DFT results

According to HSE06, FeGe₃Mn₂ in Cmmm, #65 has a N(E) within ~0.4 eV of EF of 0.329 states/eV per atom, a spin polarization near EF of 11.47 % and a largest atomic spin magnetic moment of 3.084 μ_B. At the SCAN level, Co₂Ge₃La₂Si₃ in Pmm2, #25 (m/n superlattice, m = 1, n = 1) shows a N(E) within ~0.4 eV of EF of 0.349 states/eV per atom.